Calculated properties

Task: estimate the HSE06 hybrid DFT result for a complex of a substitutional aluminum impurity at the gallium site and a substitutional calcium impurity at the gallium site in beta-Ga2O3 (#12) (charge 0, spin 1/2, on the Ga site with 6 O at a mean 2.00 Å and the Ga site with 6 O at a mean 2.00 Å, about C1 symmetry, nucleus: Ga with 4 O at 1.81 to 1.92 Å, 1.92 Å from the atom with the most spin) (remark: the isotropic part lacks core polarization).
Answer: isotropic ⁶⁹Ga hyperfine coupling a -70.0 MHz and axial ⁶⁹Ga hyperfine coupling b (A∥ = a + 2b) 1.91 MHz

Q: What does PBEsol on HSE06 geometries give for Mn on Ga's site next to a vacancy of N in wurtzite GaN (P63mc) (charge +1, spin 2, about Cs symmetry, nucleus: Ga with 4 N at 1.93 to 1.95 Å, 3.23 Å from the atom with the most spin, mean of 2 alike) (remark: the isotropic part lacks core polarization)?
A: The isotropic ⁶⁹Ga hyperfine coupling a is 19.4 MHz and the axial ⁶⁹Ga hyperfine coupling b (A∥ = a + 2b) is 1.52 MHz.

Q: What does r2SCAN on HSE06 geometries give for a complex of a substitutional selenium impurity at the arsenic site and an interstitial hydrogen atom in zinc-blende GaAs (charge +1, spin 1/2, about C3v symmetry, nucleus: Ga with 4 As at 2.44 to 2.45 Å, 6.82 Å from the atom with the most spin, mean of 3 alike) (remark: this charge is never the stable one; the isotropic part lacks core polarization; in a test radical the isotropic part was over 25% off the all-electron value)?
A: The isotropic ⁶⁹Ga hyperfine coupling a is 36.9 MHz and the axial ⁶⁹Ga hyperfine coupling b (A∥ = a + 2b) is 3.42 MHz.